Calculated properties

According to r2SCAN+rVV10, the (111) surface of Ag2CuVTe4 (P-42m) (ending in Ag2Cu over 3 Te, from the bulk band edges) has an IP of 5.6 eV.
At the HSE06 level, Zn7MgO8 (0 2 1) (Cm, no. 8) (top layer MgZn3O4, then Zn4O4, from the bulk band edges) shows an IP of 6.7 eV.
At the r2SCAN+rVV10 level, the (100) surface of C10H4O4Pb (P-1) (ending in PbO (out of PbCO3) over half a plane of H, C, O, CO2 (out of PbCO3) and 2 C, from the bulk band edges) shows an IP of 6.0 eV.
According to r2SCAN, NdP5 (0 1 0) (P2_1/m, no. 11) (top layer half a layer of NdP, then P, from the bulk band edges) (remark: 4f levels left out) has an IP of 4.5 eV.
At the r2SCAN+U level, the (101) surface of NaCrF6 (Pnma) (ending in 2 F (out of 3 F) over F, F (out of 3 F) and Cr, from the bulk band edges) shows an IP of 9.1 eV.
According to HSE06, Pb2HF10P (1 1 1) (P-1, no. 2) (top layer 3 F, then PbF, from the bulk band edges) has an IP of 9.1 eV.
According to r2SCAN, rhombohedral chromium(III) sulfide (0001) (top layer half a layer of Cr, then 3 S, from the bulk band edges) has an IP of 5.1 eV.
At the r2SCAN+rVV10 level, barium phosphide (1 1 1) (Ia-3, no. 206) (top layer 3 Ba, then 3 Ba and 3 Ba, from the bulk band edges) shows an IP of 2.5 eV.
According to r2SCAN+rVV10, AlAgTeS (0 1 1) (I2_12_12_1, no. 24) (top layer S, then Al, from the bulk band edges) has an IP of 5.8 eV.
At the r2SCAN level, MgCu2SiSe2S2 (3 0 -1) (C2, no. 5) (top layer CuSeS, then MgSi, from the bulk band edges) shows an IP of 5.5 eV.
According to r2SCAN+rVV10, Pr4N2Te3 (0 1 1) (Pnma, no. 62) (top layer Te, then Pr, from the bulk band edges) (remark: 4f levels left out) has an IP of 4.6 eV.
At the r2SCAN level, strontium yttrium oxide (1 3 0) (Cmcm, no. 63) (top layer SrO, then 2 O, from the bulk band edges) shows an IP of 4.6 eV.
According to r2SCAN, Re3S4Br (0 0 1) (P2_1/c, no. 14) (top layer S, then ReS2, from the bulk band edges) has an IP of 6.1 eV.
According to r2SCAN, Cu2SrGeS4 (10-10) (P3_221, no. 154) (top layer S, then Cu, from the bulk band edges) has an IP of 4.9 eV.
According to HSE06, V2Te9 (0 1 0) (C2/c, no. 15) (top layer 3 Te, then 2 Te, from the bulk band edges) has an IP of 5.0 eV.
At the HSE06 level, the (101) surface of Ti2Pt2GaBi (I-42d) (ending in Pt over TiBi, from the bulk band edges) shows an IP of 4.6 eV.
According to HSE06, delafossite CuSmO2 (01-15) (top layer half a layer of SmO2, then Cu, from the bulk band edges) (remark: 4f levels left out) has an IP of 5.9 eV.
At the HSE06 level, GaFeCaO4 (0 1 0) (Cmcm, no. 63) (top layer half a layer of O, then FeGa, from the bulk band edges) shows an IP of 8.8 eV.
According to r2SCAN, LaCa2SbO6 (1 0 -1) (P2_1/c, no. 14) (top layer O, then O, O and Ca2LaSb, from the bulk band edges) has an IP of 5.9 eV.
At the HSE06 level, the (10-12) surface of SrMg2As2 (P-3m1) (ending in half a plane of Sr over Mg, from the bulk band edges) shows an IP of 3.6 eV.
At the r2SCAN level, AlGa7P8 (1 0 0) (F-43m, no. 216) (top layer half a layer of Ga, then 4 P, from the bulk band edges) shows an IP of 5.1 eV.
According to r2SCAN, the (20-1) surface of B-type Sc2O3 (C2/m) (ending in O over O and 2 Sc, from the bulk band edges) has an IP of 7.2 eV.
According to r2SCAN+U, the (010) surface of SrCoGe2O6 (C2/c) (ending in 2 O over Sr, from the bulk band edges) has an IP of 6.3 eV.
According to r2SCAN, the (021) surface of LiBS2O8 (Pc) (ending in half a plane of O over O, O (out of 3 O) and 2 O, from the bulk band edges) has an IP of 9.5 eV.